formula & symmetry & case & method & computed band gap [eV] \\
\hline
AlGaMg3Se6 & R3m, no. 160 & ε = +3% along [1-100], all other strain components zero & HISS+SOC & 0.6 \\